Calculations on Cs2 I6 Nb1 (space group Fm-3m, cubic) with PET-OMAD-S (machine-learned potential) yield a formation energy of -1.13 eV per atom.
Calculations on Cs2 H5 In1 (space group P4/mmm, tetragonal) (+2% strain applied along the [110] axis) with HSE yield a theoretical smallest direct gap of 2.915 eV, a hole mass (harmonic mean over directions) of 0.802 m_e, an energy relative to the unstrained cell of 0.339 meV/atom and a uniaxial stress, positive in tension of 0.297 GPa.